Crystal & Space group & System & Method & Remark & Result \\
\hline
interstitial Cd in a-SiCN:H with 39 at.% H & - & averaged over the lowest-energy site in each cell & HSE06 on r2SCAN geometries & not checked against measurements; the glass is a bond-switching model & transition level above valence band (+2/0) 1.21 eV \\
attack by two HF(aq) on the SiN_x model cluster Si(NHSiH$_3$)$_2$(OH)-NHSiH$_3$ with rupture of the Si–N bond & - & 3 additional explicit water molecules, 1 M preassociated etchant, associative pathway & LC-ωPBE-D3(BJ)/SMD//B3LYP-D4 & this method missed its lab check; ωB97M-V's Si-N barriers are far below those from measured etch rates & Gibbs energy barrier at 25 °C (largest rise from the reactants or any minimum reached first) 47.1 kJ/mol; log10 of the Eyring rate per bond in s⁻¹ (25 °C, 1 mol/L of preassociated etchant) 4.6 \\
Si(100)-(2×1), with one H on each dimer atom & - & PCl3 adsorbed, 1.18 nm² cell & r2SCAN+rVV10 & - & shortest distance from the molecule's P to the surface's H 2.78 Å \\
RuAl (ruthenium aluminide) & Pm$\bar{3}$m & Zr_Al at the (112) APB, fault vector 1/2[11$\bar{1}$], slid laterally off the ideal configuration & PBEsol on r2SCAN geometries & not checked against measurements & segregation energy (on the site nearest the fault plane, negative if bound) 0.110 eV \\
ZnInGaO4 & R3m & Y on Zn's site & DD-RSH-CAM + a hydrogenic model with r2SCAN's band mass & the host's gap may be too wide; this method missed its lab check & transition level above valence band (+1/0) 4.44 eV; transition level below conduction band (+1/0) 0.03 eV \\
the reaction HCOOH* → CHOH* + O* on Ir(211) & - & - & RPBE//rev-vdW-DF2 & - & activation barrier from the adsorbed reactant 0.87 eV; energy of the transition state relative to the gas-phase reactant 0.40 eV \\
amorphous In-Ga-Zn oxide (In:Ga:Zn = 1:1:4) & - & Ga atom (neighbours O at 1.82, 1.86 and 1.90 Å; nearest metal In at 3.02 Å; 1.74 Å from the defect) with the most spin in its sphere at an O vacancy (charge +1; the missing O was bonded to 1 In, 1 Ga and 1 Zn; nearest metals Ga at 1.7 Å, In at 2.1 Å, Zn at 2.4 Å, In at 3.5 Å and In at 3.5 Å) & HSE06 on r2SCAN geometries & not checked against measurements; a learned potential made the glass; it may ionize in a larger cell; this method's Ga and In couplings were 30 to 70% too small in two measured radicals; the isotropic part lacks core polarization; this form is never the stable one in HSE06 & isotropic ⁶⁹Ga hyperfine coupling 1721 MHz; principal ⁶⁹Ga hyperfine value (smallest in size) 1662 MHz; principal ⁶⁹Ga hyperfine value (middle in size) 1668 MHz; principal ⁶⁹Ga hyperfine value (largest in size) 1833 MHz \\
the reaction Si3H8* + I* → SiH3SiH2SiH2* + HI* on Si-terminated TiSi(210) (axes b < c < a) & - & - & harmonic transition-state theory on RPBE//rev-vdW-DF2 & an adsorbate has partly split & log10 of the forward rate constant in s⁻¹ (200 °C, per site at unit coverages) 0.9; log10 of the forward rate constant in s⁻¹ (300 °C, per site at unit coverages) 3.0; log10 of the forward rate constant in s⁻¹ (400 °C, per site at unit coverages) 4.5; log10 of the backward rate constant in s⁻¹ (300 °C, per site at unit coverages) 8.9 \\
reaction SO$_2$Cl(g) → SO$_2$(g) + Cl(g) & - & - & B2GP-PLYP-D3(BJ)//ωB97X-D3(BJ) & not checked against measurements & bond dissociation energy at 0 K 0.38 eV \\
Br–Pd pair (neutral atoms, isolated) & - & lowest-energy state found, zero impact parameter, as a function of c.m. collision energy & scalar-relativistic r2SCAN & not checked against measurements & distance of closest approach (at 1 eV) 1.807 Å; distance of closest approach (at 3 eV) 1.728 Å; distance of closest approach (at 10 eV) 1.573 Å; distance of closest approach (at 30 eV) 1.371 Å; distance of closest approach (at 100 eV) 1.121 Å; distance of closest approach (at 300 eV) 0.896 Å \\
the gas-phase dissociative electron attachment e⁻ + Hf(NMe2)3(OH) → Hf(NMe2)2(OH)⁻ + NMe2 & - & - & r2SCAN-D4//ωB97X-D3(BJ) & not checked against measurements & thermochemical threshold energy at 0 K 3.64 eV \\
amorphous oxide of Ga and Zn in the atomic ratio 2:1 & - & Zn atom (bonded to 4 O; 3.83 Å from the defect) at interstitial H (charge -1; as H on metal; nearest metals Zn at 1.6 Å, Zn at 1.7 Å, Zn at 2.4 Å, Zn at 2.8 Å and Ga at 3.5 Å) & HSE06 on r2SCAN geometries & such values missed their lab check; a learned potential made the glass; usually not the lowest form at this charge; includes a lasting rearrangement of the glass & quadrupole coupling C_Q of ⁶⁷Zn 33.7 MHz \\
a free-standing (101) film of 6 cation layers cut from rutile (P42/mnm) TiO2 & - & 2×1 cell, with 1 × (O replaced by 2 F) on each face per 50 Å² cell & r2SCAN+rVV10 & not checked against measurements & mean cation Bader charge in cation layer 1 (counted from the surface, mean of both faces) 2.32 e; mean cation Bader charge in cation layer 2 (counted from the surface, mean of both faces) 2.35 e; mean cation Bader charge in cation layer 3 (counted from the surface, mean of both faces) 2.36 e \\
amorphous oxide of In and Zn in the atomic ratio 1:5 & - & O atom (bonded to 4 Zn; 2.38 Å from the defect) at interstitial H (charge -1; as H on metal; nearest metals Zn at 1.6 Å, Zn at 1.7 Å, Zn at 2.7 Å, Zn at 2.7 Å and Zn at 2.8 Å) & LAK on r2SCAN geometries & such values missed their lab check; a learned potential made the glass; usually not the lowest form at this charge & quadrupole coupling C_Q of ¹⁷O -1.77 MHz \\
a-HfO$_2$ (6.7 OH/nm²) & - & surface Hf atom (bonded to 7 O; 2.5 Å below the adsorbate-free surface's top heavy atom) beside reacted HCl (split into Cl (on Hf) and H (on O)), surface concentration Γ = 0.84 nm⁻² & r2SCAN ΔSCF on r2SCAN+rVV10 geometries & its lab check passed, but had no case like this; one small patch, and a learned potential made the glass; its calibration, in a metal, may not carry over; other products may be lower; less sure for a transition metal in a compound & core-level Hf 4f7/2 binding energy (from the vacuum level of the adsorbate-free surface, calibrated to one measured line) 21.14 eV \\
otherwise H-terminated Si$_{0.75}$Ge$_{0.25}$(001)-(2×1), coherently strained to Si (−1.0% strain) & - & reaction Ge2H6(g) → GeH3* + GeH3* (dissociative adsorption) at the two atoms of one dimer (bare Ge and bare Ge), periodic surface cell, 2.36 nm² & transition-state theory on HSE06-D3(BJ)//r2SCAN+rVV10 with a ωB97M-V cluster correction & r2SCAN+rVV10 missed its lab check on barriers; one random arrangement of the alloy & log10 of the rate of crossing the barrier in s⁻¹ (from the gas at 1 Torr, per free site, 400 °C) -2.2; log10 of the rate of crossing the barrier in s⁻¹ (from the gas at 1 Torr, per free site, 600 °C) -1.2; log10 of the rate of crossing the barrier in s⁻¹ (from the gas at 1 Torr, per free site, 800 °C) -0.6; log10 of the rate of crossing the barrier in s⁻¹ (from the gas at 1 Torr, per free site, 1000 °C) -0.1; log10 of the rate constant of crossing the barrier in s⁻¹ (from the adsorbed state, 400 °C) 4.5; log10 of the rate constant of crossing the barrier in s⁻¹ (from the adsorbed state, 600 °C) 6.3 \\
Ge (germanium) & Fd$\bar{3}$m & nickel interstitial at an intrinsic-type stacking fault with (111) fault plane, in the q = 0 charge state & r2SCAN (VASP) & not checked against measurements & segregation energy (on the lowest site in the fault, negative if bound) -0.224 eV \\
the gas-phase ion-pair formation e⁻ + SbCl2(SH) → SbCl2⁺ + SH⁻ + e⁻ & - & - & ωB97M-V//ωB97X-D3(BJ) & not checked against measurements & thermochemical threshold energy at 0 K 8.62 eV \\
C guest atoms at the symmetric (10$\bar{1}$1)[1$\bar{2}$10] tilt boundary of hcp Ru & - & interstitial solute, 2.53×10¹⁴ atoms/cm² & PBEsol + Landauer transport & the same calculation in r2SCAN missed its lab check on pure metals' clean boundaries; may not be converged & specific resistance added to the clean boundary's 0.178 fΩ m²; specific resistance 0.462 fΩ m²; mean electron reflection probability 42.7 %; Landauer conductance per area 0.9254 ×10¹⁵ S/m² \\
hydroxylated m-ZrO$_2$($\bar{1}$11) at a bridging OH coverage of 4.5 nm⁻² & - & surface Zr atom (bonded to 6 O; 1.4 Å below the adsorbate-free surface's top heavy atom) beside reacted SiMe3Cl (split into C3H9Si (on O) and Cl (on Zr)), surface concentration Γ = 0.75 nm⁻² & r2SCAN ΔSCF on r2SCAN+rVV10 geometries & its lab check passed, but had no case like this; other products may be lower; less sure for a transition metal in a compound & core-level Zr 3d5/2 binding-energy shift (relative to the substrate's own line) 0.35 eV; initial-state part of the Zr 3d5/2 shift (relative to the substrate's own line) 0.28 eV; final-state (screening) part of the Zr 3d5/2 shift (relative to the substrate's own line) 0.07 eV \\
2×1-reconstructed Si$_{0.5}$Ge$_{0.5}$(100) surface, one F per dimer atom & - & etch step F2(g) → F (on a further Ge) + F (on a further Si), with the surface's Ge-Si parted (the first reaction of F2 near the Si-Ge back bond of (*Ge)SiF3; once the site has reacted with 2 F2), at a site where one Ge atom starts bonded to Si at 2.36, Ge at 2.43, Ge at 2.44, Ge at 2.45 Å, 1.22 nm² cell & transition-state theory on r2SCAN+rVV10 & this method missed its lab check on barriers; another bond may react more easily; one random arrangement of the alloy; the saddle may be that of another motion & log10 of the rate of crossing the barrier in s⁻¹ (from the gas at 1 Torr, per free site, 25 °C) 4.3; log10 of the rate of crossing the barrier in s⁻¹ (from the gas at 1 Torr, per free site, 250 °C) 3.9; log10 of the rate of crossing the barrier in s⁻¹ (from the gas at 1 Torr, per free site, 600 °C) 3.8; log10 of the rate constant of crossing the barrier in s⁻¹ (from the adsorbed state, 25 °C) 11.2; log10 of the rate constant of crossing the barrier in s⁻¹ (from the adsorbed state, 250 °C) 11.5 \\
W at the [1$\bar{1}$0] Σ11 (332) symmetric tilt grain boundary in bcc Mo & - & 0.93 nm² per solute atom & RPBE & the same calculation in r2SCAN missed its lab check & segregation energy from a substitutional site in bulk Mo (negative if bound) (most stable site) 0.01 eV \\
clean NiSi(010) surface (indexed in Pnma with b as the shortest axis) & - & surface Ni atom (bonded to 4 Si, and to N and Co of the adsorbate; level with the adsorbate-free surface's top heavy atom) beside intact adsorbed Co(CO)3(NO), surface concentration Γ = 0.89 nm⁻² & RPBE ΔSCF on r2SCAN+rVV10 geometries & its lab check passed, but had no case like this; the thin slab distorts; the surface is metastable, as it has a lower form; partly dissociated, with a bond stretched by over 18%; a bond of the surface opens & core-level Ni 2p3/2 binding-energy shift (relative to the substrate's own line) -0.61 eV \\
gas-phase reaction Nb(NMe2)5 + HF → NbF(NMe2)4 + HNMe2 & - & - & PBE0-D3(BJ) & not checked against measurements & reaction enthalpy at 298 K -104.4 kJ/mol; reaction entropy at 298 K and 1 bar 52 J/(mol K) \\
the gas-phase reaction Cr(CO)3 → Cr(CO)2 + CO & - & - & PBE0-D3(BJ) & this method missed its lab check; a ground state's spin is unsure & bond dissociation enthalpy at 298 K 123.2 kJ/mol; reaction entropy at 298 K and 1 bar 128 J/(mol K) \\
unpassivated TiN(100) surface & - & etch step *NH + HF(g) → F (on 1 Ti) + *NH-H (HF splitting its H-F bond; once the site has reacted with 1 HF), 1.16 nm^2 surface supercell & rev-vdW-DF2//r2SCAN+rVV10 & not checked against measurements; a barrierless path may exist; a higher saddle may lie on the way & activation barrier (from the adsorbed state) 0.98 eV; transition-state energy (relative to the separated reactants) -0.10 eV; reverse barrier 0.38 eV \\
Co$_2$(CO)$_8$ sublimation & - & molecular solid, space group: P21/m, formula units per primitive cell: 4 & PBE0-D4//rev-vdW-DF2 & the same calculation in rev-vdW-DF2 missed its lab check on differences between like compounds & static sublimation energy (no vibrations) 88.7 kJ/mol; sublimation enthalpy at 298 K 83.8 kJ/mol; D4 dispersion part of the static sublimation energy 91.6 kJ/mol \\
gas-phase reaction Ga(NEtMe)3 + H2O → Ga(NEtMe)2(OH) + HNEtMe & - & - & CCSD(T)//PBE0-D3(BJ) & not checked against measurements; the reactants first form a complex; the barrier from the reactants' complex may be much higher & activation enthalpy at 298 K (one step, from separated reactants) -24.0 kJ/mol \\
amorphous indium gallium zinc oxide with an atomic ratio of In:Ga:Zn = 2:1:1 & - & H atom (of a hydroxyl; nearest O at 0.980 and 1.88 Å; its O has Ga at 2.06 Å (which has 5 O), In at 2.12 Å (5 O), Zn at 2.21 Å (4 O)) at interstitial H (charge -1; as a hydroxyl; nearest metals In at 2.5 Å, Zn at 2.6 Å, Ga at 2.6 Å, In at 2.6 Å and In at 3.0 Å) & LAK on r2SCAN geometries & such values missed their lab check, which had only other elements; a learned potential made the glass; it may ionize in a larger cell; metals trap two of the electrons, and in HSE06 such forms are almost never as stable as charge +1; includes a lasting rearrangement of the glass & quadrupole coupling C_Q of ²H 0.249 MHz; field-gradient asymmetry η 0.01 \\
the gas-phase oxidative addition MoCp2 + NH3 → MoH(NH2)Cp2 & - & - & ωB97M-V//ωB97X-D3(BJ) & - & Eckart tunneling factor at the highest transition state (100 °C, singlet path) 3.1; Eckart tunneling factor at the highest transition state (200 °C, singlet path) 1.9; Eckart tunneling factor at the highest transition state (300 °C, singlet path) 1.6; Eckart tunneling factor at the highest transition state (400 °C, singlet path) 1.4 \\
bare, unpassivated (110) NiAl & - & C atom (bonded to 3 H and Al) of intact adsorbed AlMeCl2, surface concentration Γ = 1.08 nm⁻² & RPBE ΔSCF on r2SCAN+rVV10 geometries & its lab check passed, but had no case like this & core-level C 1s binding energy (from the Fermi level, calibrated to one measured line) 283.16 eV \\
Mo substituting for Cu in amorphous Cu$_{50}$Ta$_{50}$ & - & average over sites & r²SCAN & not checked against measurements; a learned potential made the glass; only 2 sites gave a value & substitution energy (against bulk Mo and bulk Cu) 0.42 eV \\